Simulation summary

- RbSF5 in Pnma, orthorhombic: r2SCAN meta-GGA frequency of the highest phonon mode 786 1/cm, highest zone-centre LO frequency 786 1/cm, ⟨ωph⟩ 281 1/cm, first-moment Debye temperature 540 K, max. phononic bandgap width 90 1/cm, zero-point energy (ZPE) 52.3 meV/atom
- coesite (SiO2) in C2/c: r2SCAN meta-GGA rms atomic displacement of silicon per Cartesian direction at 0 K 0.041 Å, rms atomic displacement of oxygen per Cartesian direction at 0 K 0.058 Å
- Y6CrSi2S14 in P1, triclinic: r2SCAN meta-GGA rms vibrational amplitude of Si in the a direction at 298 K 0.072 Å, rms vibrational amplitude of Si in the b direction at 298 K 0.083 Å, 298 K rms displacement ⟨u_c²⟩^(1/2) of silicon atoms 0.084 Å, rms vibrational amplitude of S in the a direction at 298 K 0.090 Å, rms vibrational amplitude of S in the b direction at 298 K 0.087 Å, 298 K rms displacement ⟨u_c²⟩^(1/2) of sulfur atoms 0.088 Å
- BaGa2As2 in P21/c: r²SCAN+rVV10 energy above the convex hull 0.0 meV/atom, E_coh per atom 3.70 eV atom⁻¹, theoretical density 5.56 g cm⁻³; vs expt.: BaGa2As2 (phase not stated): density 5.53 g/cm³ (200 K, calculated from X-ray cell)
- BaZrTeO6 in P-31c, at 300 K: r2SCAN meta-GGA κ_lat (a axis) 4.5 W m-1 K-1, lattice thermal conductivity κl in the b direction 4.5 W m-1 K-1, κL along c 2.8 W m-1 K-1
- molybdenum sulfide selenide in P-6m2, hexagonal, temperature: 600 K: r²SCAN+rVV10 κ_lat (a axis) 34 W m-1 K-1, lattice thermal conductivity κl in the b direction 34 W m-1 K-1, κL along c 0.70 W m-1 K-1
- rubidium arsenate in Pnma, orthorhombic: r2SCAN meta-GGA mean force-constant self-term for Rb 41 N/m, mean force-constant self-term for As 782 N/m, mean force-constant self-term for O 216 N/m
- Sr2InSbO6 in P21/c, at 300 K: r2SCAN meta-GGA phonon thermal conductivity 3.8 W m-1 K-1, lattice thermal conductivity without isotope scattering 3.8 W m-1 K-1, lattice thermal conductivity at a grain size of 100 nm 2.9 W m-1 K-1, lattice contribution to the thermal diffusivity 1.5 mm²/s, constant-volume volumetric heat capacity ρc_v 2.50 MJ/(m³ K), specific-heat-weighted anharmonic phonon linewidth in percent of frequency 2.8
- BaSr2As2 in P-3m1, holes: r²SCAN+SOC absolute Seebeck coefficient S(T = 600 K) at doping level N = 1e+18 cm⁻³ 787 μV/K, absolute Seebeck coefficient S(T = 600 K) at doping level N = 1e+19 cm⁻³ 588 μV/K, absolute Seebeck coefficient S(T = 600 K) at doping level N = 1e+20 cm⁻³ 390 μV/K, absolute Seebeck coefficient S(T = 600 K) at doping level N = 1e+21 cm⁻³ 190 μV/K
- Ti3RuO8 in Immm, orthorhombic: r2SCAN meta-GGA (remark: has imaginary modes) softest phonon mode frequency (negative if unstable) -92 1/cm
- TiP2Se6 in R3: r²SCAN+rVV10 (remark: without LO-TO splitting) highest optical phonon frequency at Γ 514 1/cm
- MnSc2SnO6 in R3, rhombohedral, temperature: 600 K: r²SCAN+U κL along a in a single 100 nm grain 3.2 W m-1 K-1, lattice thermal conductivity along the b axis within a single 100 nm grain 3.2 W m-1 K-1, κL ∥ c (within one 100 nm grain) 3.1 W m-1 K-1
- barium hexaboride in Pm-3m, cubic, n-type carriers: HSE06+SOC absolute Seebeck coefficient S(T = 600 K) at doping level N = 1e+18 cm⁻³ -213 μV/K, absolute Seebeck coefficient S(T = 600 K) at doping level N = 1e+19 cm⁻³ -303 μV/K, absolute Seebeck coefficient S(T = 600 K) at doping level N = 1e+20 cm⁻³ -134 μV/K
- monoclinic double perovskite barium neodymium niobate in C2/m, monoclinic: r2SCAN meta-GGA (remark: 4f levels left out) computed Eg^dir 3.61 eV
- LiLa2NbO6 in P21/c: r2SCAN meta-GGA formation energy from the elements -3.3 eV atom⁻¹
- LaMoO4Br in Pc, monoclinic: r2SCAN meta-GGA (remark: signs depend on the cell's orientation) second-order non-linear optical coefficient d33 1.50 pm/V, second-order non-linear optical coefficient d32 -1.41 pm/V, second-order non-linear optical coefficient d31 -0.82 pm/V, second-order non-linear optical coefficient d11 0.11 pm/V, second-order non-linear optical coefficient d12 0.10 pm/V, second-order non-linear optical coefficient d13 0.03 pm/V
- AgCuTiTe3 in C2/m, monoclinic, holes: HSE06+SOC absolute Seebeck coefficient S(T = 300 K) at doping level N = 1e+18 cm⁻³ 528 μV/K, absolute Seebeck coefficient S(T = 300 K) at doping level N = 1e+19 cm⁻³ 330 μV/K, absolute Seebeck coefficient S(T = 300 K) at doping level N = 1e+20 cm⁻³ 140 μV/K, absolute Seebeck coefficient S(T = 300 K) at doping level N = 1e+21 cm⁻³ 35 μV/K
- inverse trirutile V2WO6: r²SCAN+U (remark: without LO-TO splitting) highest optical phonon frequency at Γ 843 1/cm
- Cu2HgSiTe3S in Cm, monoclinic: r²SCAN+rVV10 and r²SCAN (remark: signs depend on the cell's orientation) piezoelectric stress constant (e31) 0.25 C m⁻², piezoelectric stress constant (e32) 0.10 C m⁻², piezoelectric stress constant (e33) 0.08 C m⁻², piezoelectric stress constant (e35) 0.00 C m⁻²
- PbNiF6 in R-3, rhombohedral: r²SCAN+U per cent change in a-axis length for a unit-cell volume change of 1 per cent 0.52, percentage change in lattice constant c for a volume change of 1% -0.03
- HZO in I41md, tetragonal: r2SCAN meta-GGA formation energy from the elements -3.7 eV atom⁻¹
- BaEr2S4 in Pnma, orthorhombic: r2SCAN meta-GGA (remark: without LO-TO splitting) highest optical phonon frequency at Γ 329 1/cm
- CaMn2P2 in P-3m1, trigonal, temperature: 300 K: r2SCAN meta-GGA κL along a in a single 100 nm grain 6.5 W m-1 K-1, lattice thermal conductivity along the b axis within a single 100 nm grain 6.5 W m-1 K-1, κL ∥ c (within one 100 nm grain) 5.1 W m-1 K-1
- Sc2Ni3Si in P63/mmc: r2SCAN meta-GGA electrical resistivity along the a axis at 300 K 40 μΩ-cm, resistivity ρc at T = 300 K 14 μΩ-cm
- IrGe in Pnma: r2SCAN meta-GGA temperature coefficient of resistance (TCR) at 300 K 0.35 % per K, 77 K resistivity 6.9 μΩ-cm, lowest 8 nm nanowire resistivity among the three axes at 300 K 27 μΩ-cm, current-weighted electron mean free path at 300 K 3.6 nm, Drude scattering time τ at 300 K 5.5 fs, electronic thermal conductivity from the Wiedemann–Franz law at 300 K 21 W m-1 K-1
- Sb2Te5 in C2/m, monoclinic: HSE06+SOC zero-doping Seebeck coefficient at 300 K in the third most conductive principal direction -230 μV/K, zero-doping Seebeck coefficient at 600 K in the third most conductive principal direction -197 μV/K, zero-doping Seebeck coefficient at 900 K in the third most conductive principal direction -211 μV/K
- Ca2Al(SO4)2ClF2·4H2O in I4/m, tetragonal, n-type carriers: HSE06+SOC absolute Seebeck coefficient S(T = 300 K) at doping level N = 1e+18 cm⁻³ -406 μV/K, absolute Seebeck coefficient S(T = 300 K) at doping level N = 1e+19 cm⁻³ -215 μV/K, absolute Seebeck coefficient S(T = 300 K) at doping level N = 1e+20 cm⁻³ -70 μV/K
- CuSc5Te8 in F-43m, cubic: r²SCAN and r²SCAN+rVV10 static εr 16
- MgCd2ZnSe4 in I-4, tetragonal, n-type carriers: HSE06+SOC absolute Seebeck coefficient S(T = 300 K) at doping level N = 1e+18 cm⁻³ -254 μV/K, absolute Seebeck coefficient S(T = 300 K) at doping level N = 1e+19 cm⁻³ -93 μV/K, absolute Seebeck coefficient S(T = 300 K) at doping level N = 1e+20 cm⁻³ -24 μV/K
- Bi4Se3S3 in Pmc21, orthorhombic: r²SCAN+rVV10 mean force-constant self-term for Bi 90 N/m, mean force-constant self-term for Se 87 N/m, mean force-constant self-term for S 82 N/m
- neodymium oxybromide in P4/nmm, tetragonal, holes: r²SCAN+SOC absolute Seebeck coefficient S(T = 900 K) at doping level N = 1e+18 cm⁻³ 763 μV/K, absolute Seebeck coefficient S(T = 900 K) at doping level N = 1e+19 cm⁻³ 565 μV/K, absolute Seebeck coefficient S(T = 900 K) at doping level N = 1e+20 cm⁻³ 368 μV/K, absolute Seebeck coefficient S(T = 900 K) at doping level N = 1e+21 cm⁻³ 180 μV/K
- B27 iron monoboride: r2SCAN meta-GGA mean force-constant self-term for Fe 221 N/m, mean force-constant self-term for B 228 N/m